DFT results

We ran DFT-HSE06 on Sb incorporated on the Te sublattice (Sb_Te) in InSiTe3 (space group P-31m, No. 162) (remark: further charges may be stable) and found that its transition level above valence band (+1/-1) is 0.32 eV and its transition level below conduction band (+1/-1) is 0.64 eV.
When In on Zn's site in AgZn2InTe4 (space group I-42m) is calculated with DFT-HSE06 (remark: further charges may be stable), the transition level above valence band (+1/0) is 1.52 eV and the transition level below conduction band (+1/0) is 0.01 eV.
We ran r²SCAN with HSE06 band edges on O vacancy in Ag2SeO3 (space group P21/c) (site 4e at 0.31 0.22 0.81) (remark: further charges may be stable; From another starting structure this defect rearranged the whole cell, so a lower form exists, its energies are upper limits, and its levels may be wrong) and found that its transition level above valence band (+2/+1) is 1.03 eV, its transition level below conduction band (+2/+1) is 2.32 eV, its transition level above valence band (+1/0) is 1.47 eV and its transition level below conduction band (+1/0) is 1.88 eV.
When Sr incorporated on the Hf sublattice adjacent to F incorporated on the O sublattice (Sr_Hf–F_O) in HfZrO4 (space group Pc, No. 7) (compositionally ordered alloy) is calculated with PBE0, the transition level above valence band (-1/-3) is 5.87 eV.